{"formula": "a-InGaZnO4 (low density, 5.53 g/cc)", "case": "O atom (bonded to 2 In and 1 Zn; 3.54 Å from the defect) at interstitial H (charge -1; as a hydroxyl; nearest metals Ga at 2.6 Å, Ga at 2.7 Å, Zn at 2.8 Å, In at 2.9 Å and In at 3.0 Å)", "xc": "r²SCAN", "remark": "not checked against measurements; a learned potential made the glass; metals trap two of the electrons, and in HSE06 such forms are almost never as stable as charge +1; includes a lasting rearrangement of the glass; without the cell's charged background, about 0.2 eV higher per unit of positive charge; with the core hole its sign may differ", "O 1s XPS binding energy shift (initial-state approximation) referenced to the mean of all O sites in the defect-free film [eV]": -0.35, "initial-state contribution to the O 1s binding energy shift, referenced to the same atom with no defect present [eV]": -0.43}